Computed values

crystal & symmetry & case & functional & remark & result \\
\hline
GaInO₃ & R-3 & - & TPSS & doubtful: it includes the strain energy of another functional's geometry & formation energy -1.75 eV per atom \\
Ta2Nb4AsP5 & Imm2 & +1.5% biaxial strain in the (001) plane, other dimensions held & PBEsol & - & energy relative to the unstrained cell 10.52 meV/atom; mean in-plane stress, positive in tension 7.164 GPa \\
LaZn₂SbO₆ & R-3 & - & PBEsol & - & volume 13.5 Å³ per atom \\
Pt₃Pd₃Si₂ & Pmmm & - & MACE-MPA-0 (machine-learned potential) & - & volume 14.6 Å³ per atom \\
RhHfGe & P-62m & -1% uniaxial deformation along [0001] & PBE & - & volume 16.6 Å³ per atom \\
MgCoO2 & P3m1 & - & PBEsol & not the ground state & formation energy -1.65 eV per atom \\
ordered AlTe₀.₅Se₀.₂₅S₀.₂₅ & P3m1 & using the Ga₄Te₂SeS cell parameters & PBE+D3(BJ) & - & mean electron effective mass 0.42 electron masses \\
V₂YCs₃O₈ & P-3m1 & - & r²SCAN & - & net magnetic moment 0.00 μB per atom \\